Computed values

r²SCAN predicts that an In atom (bonded to 5 O; 3.59 Å from the defect) at an O vacancy (charge 0; the missing O was bonded to 3 In and 1 Ga; nearest metals Ga at 1.8 Å, In at 2.0 Å, In at 2.0 Å, In at 2.8 Å and In at 3.6 Å) in amorphous indium gallium oxide with an atomic In:Ga ratio of 1:2 (remark: not checked against measurements; a learned potential made the glass; with the core hole its sign may differ) has an initial-state In 1s binding-energy shift (relative to its element's mean in the defect-free film) of 0.01 eV and an initial-state In 1s binding-energy shift (relative to the same atom without the defect) of -0.05 eV.